crystal & space group & theory & result \\
\hline
C₄H₈N₄ & P2₁/c & r2SCAN+rVV10 & elastic constant (C46) 0.3 GPa \\
Cu₂ZnSiTeS₃ & Cm & r2SCAN & elastic constant (C46) -1.7 GPa \\
C15 NbBe₂ & - & r2SCAN & elastic constant (C11) 302 GPa; elastic constant (C12) 87.6 GPa; elastic constant (C44) 111 GPa \\
Ta10Ge6B & P-31m & r2SCAN & elastic constant (C11) 399 GPa; elastic constant (C12) 147 GPa; elastic constant (C13) 114 GPa; elastic constant (C33) 408 GPa; elastic constant (C44) 102 GPa; elastic constant (C15) 14.8 GPa \\